Computed values

Formula & Space group & System & Method & Result \\
\hline
PdNiGeSi & - & slab model of the (100) surface, thickness t ≈ 8 Å (ordered-cell indices) & DFT-PBE & density of states within about 0.2 eV of the Fermi energy 0.443 states/eV per atom \\
Sn2GeSe6 & P-31m & sheet, 1 layer & PBEsol+D3 & m$_{h}$* (harmonic average over directions) 0.319 m0 \\